Simulation summary

TiLu₂O₅ in Cmcm, Li interstitial by the study of a defect (r²SCAN, against HSE06's band edges, with one trapped carrier's self-interaction removed) -> defect formation energy at mid-gap under the most favorable growth conditions -1.06 eV, formation energy of the interstitial with the Fermi level at midgap, referenced to the pure element -2.42 eV
Sn₇Cu₄S₁₆ in R3m, H interstitial by the study of a defect (r²SCAN, against HSE06's band edges) -> defect formation energy at mid-gap under the most favorable growth conditions 0.79 eV
Sb8Se9S3 in P-1, P on S's site by the study of a defect (r²SCAN+rVV10, against HSE06's band edges) -> defect formation energy at mid-gap under the most favorable growth conditions 0.62 eV
tetragonal dizinc titanate, Zn on the Ti site by the study of a defect (r²SCAN, against HSE06's band edges) -> defect formation energy at mid-gap under the most favorable growth conditions 1.28 eV
ordered Mg₀.₇₅Cd₀.₂₅Te in P4̄3m, N interstitial by the study of a defect (r²SCAN+rVV10, against HSE06's band edges) -> defect formation energy at mid-gap under the most favorable growth conditions 3.77 eV, formation energy of the interstitial with the Fermi level at midgap, referenced to the pure element 2.74 eV
ZnBe2Se3 in Cc, Cu on Be's site by the study of a defect (r²SCAN, against HSE06's band edges, with one trapped carrier's self-interaction removed) -> defect formation energy at mid-gap under the most favorable growth conditions -0.15 eV
Be2Sn2AsP3 in C2, In on Sn's site by the study of a defect (r²SCAN, against HSE06's band edges) -> defect formation energy at mid-gap under the most favorable growth conditions 0.21 eV, defect formation energy E_f (most stable site, EF at mid-gap, growth conditions favoring the defect) 0.21 eV
hafnium(IV) selenide in P3̄m1, Se interstitial by the study of a defect (r²SCAN+rVV10, against HSE06's band edges) -> defect formation energy at mid-gap under the most favorable growth conditions 1.61 eV, formation energy of the interstitial with the Fermi level at midgap, referenced to the pure element 1.56 eV
HfZnN₂ in P3m1, Cu interstitial by the study of a defect (r²SCAN, against HSE06's band edges, with one trapped carrier's self-interaction removed) -> defect formation energy at mid-gap under the most favorable growth conditions 1.91 eV, formation energy of the interstitial with the Fermi level at midgap, referenced to the pure element 1.53 eV
Au₂Sr₅O₈ in I4/mmm, Na atom occupying a Sr lattice site by the study of a defect (r²SCAN, against HSE06's band edges, with one trapped carrier's self-interaction removed) -> defect formation energy at mid-gap under the most favorable growth conditions 0.46 eV
Sn₂Te₅ in C2/m, Co interstitial by the study of a defect (r²SCAN+rVV10, against HSE06's band edges) -> defect formation energy at mid-gap under the most favorable growth conditions 1.67 eV, formation energy of the interstitial with the Fermi level at midgap, referenced to the pure element 1.09 eV
3R-molybdenum(IV) selenide, F interstitial by the study of a defect (r²SCAN+rVV10, against HSE06's band edges) -> defect formation energy at mid-gap under the most favorable growth conditions 1.61 eV, formation energy of the interstitial with the Fermi level at midgap, referenced to the pure element -1.18 eV